Simulation summary

hybrid DFT (HSE06) predicts that the (201) surface of monoclinic In2GeSe4 in C2/m (terminated by Se over Se and In, from the bulk band edges) has an electron affinity of 4.59 eV.

r²SCAN+rVV10 predicts that the (100) surface of PdSiSe3 in C2/m (ending in Se over Se and Pd, from the bulk band edges) has an electron affinity of 4.62 eV.

DFT (r2SCAN) predicts that the (111) surface of monoclinic AgO (terminated by O over 2 Ag) has a surface energy of 0.88 J/m².

DFT (r2SCAN) predicts that the (001) surface of triclinic ordered Ba0.75Sr0.25MoO4 in P1 (terminated by Ba over O, from the bulk band edges) has an ionization energy of 5.81 eV.

DFT (r2SCAN) gives Li on Ga's site next to interstitial H in β-Ga2O3 in C2/m (remark: the host may rearrange around Li_Ga–H_i(+2)) a transition level above valence band (+2/+1) of -0.51 eV.

hybrid DFT (HSE06) predicts that the Nb_Hf defect in tetragonal Hf2ON2 in I4/mmm (remark: further charges may be stable) has a transition level above valence band (+1/0) of 2.52 eV and a transition level below conduction band (+1/0) of 0.51 eV.

hybrid DFT (HSE06) gives the (100) surface of monoclinic LiCaGaN2 in P2_1/c (terminated by LiGa over N, from the bulk band edges) an electron affinity of 0.60 eV.

r²SCAN+rVV10 gives the (11-20) surface of rhombohedral Te in R-3 (terminated by Te over Te and Te) a tensile surface stress averaged over directions of 0.1 N/m.

r²SCAN+rVV10 gives the (210) surface of Ca6ZrSe8 in Fm-3m (ending in Se over 2 Ca (out of Ca4Se2), Se, ZrSe2 (out of Ca2ZrSe2) and Se, from the bulk band edges) an ionization energy of 5.34 eV.

DFT (r2SCAN) gives the (111) surface of perovskite-type PrRh3B (terminated by PrRh3 over B) a work function of 3.89 eV.

PBE0 predicts that Y_Hf-Y_Hf in ferroelectric orthorhombic HfO2 has a binding energy (positive if they attract) (Y_Hf(0) + Y_Hf(0) → Y_Hf–Y_Hf(0)) of 0.30 eV and a binding energy (positive if they attract) (Y_Hf(-1) + Y_Hf(-1) → Y_Hf–Y_Hf(-2)) of -0.14 eV.

r²SCAN with HSE06 band edges gives the Mg_Na defect in orthorhombic Na2LuMoO4(PO4) in Ibca (in the growth regime where the defect forms most readily) (remark: further charges may be stable) a formation energy with Fermi level at valence band top (charge +1) of -2.89 eV and a formation energy with Fermi level at valence band top (charge 0) of 0.57 eV.

r²SCAN+rVV10 with HSE06 band edges predicts that C10H12CdN4O4 in P-1 has a p type limit above valence band of 1.97 eV.

DFT (r2SCAN) predicts that the (001) surface of orthorhombic LiBa3Ru2O9 in Cmcm (terminated by half a plane of Li over BaO3) has a surface energy of 0.59 J/m².

DFT (r2SCAN) gives the (112) surface of scheelite-type LuVO4 in I41/a (ending in O over 2 O, from the bulk band edges) an electron affinity of 4.80 eV.

DFT (r2SCAN) gives the (112) surface of SrCaZn2F8 in I-4 (ending in F over F and F) a mean surface energy of 0.58 J/m², a filled surface states above valence top of 0.79 eV and a mean tensile surface stress averaged over directions of 0.8 N/m.

DFT (r2SCAN) gives an isolated P impurity in tetragonal NiPdGe in P4/nmm (remark: it replaces Ge) a heat of solution at saturation of 0.31 eV and a change of volume of -2.3 Å³ per solute atom.

hybrid DFT (HSE06) gives the C_N defect in tetragonal Li8N2Te in I4_1md a transition level above valence band (+1/0) of 0.67 eV, a transition level below conduction band (+1/0) of 2.72 eV, a transition level above valence band (0/-1) of 1.82 eV and a transition level below conduction band (0/-1) of 1.57 eV.

DFT (r2SCAN) gives the (010) surface of PdAuF4 in C2/c (ending in 2 F over 2 Au and, on the other side, ending in Pd over 2 F) a mean surface energy of 0.45 J/m² and a mean tensile surface stress averaged over directions of -0.1 N/m.

hybrid DFT (HSE06) gives the Li_Ca defect in tetragonal Ba2CaWO6 in I4/m a transition level above valence band (+1/-1) of 1.00 eV and a transition level below conduction band (+1/-1) of 3.33 eV.

r²SCAN+rVV10 predicts that the (10-2) surface of monoclinic Ti2Te3 in P2_1/m (terminated by Te over Te, Ti and Ti) has a work function of 4.83 eV.

DFT (r2SCAN) gives a chemically disordered alloy of RhAl0.5In0.5 in Pm-3m a mixing energy of 61.7 meV/atom, an interaction parameter of 0.494 eV per shared site, a density of 9.68 g/cm³ and a volume above Vegard's law of 1.2 %.

r²SCAN+rVV10 predicts that the (001) surface of tetragonal AgCuCdSnSe4 in I-4 (terminated by half a plane of Se over AgCd) has a work function of 4.09 eV.

DFT (r2SCAN) predicts that a neutral Yb vacancy in YbMn2Si2 in I4/mmm (Yb-rich) has a unrelaxed formation energy of 3.89 eV and a change of net moment of 0.0 μB.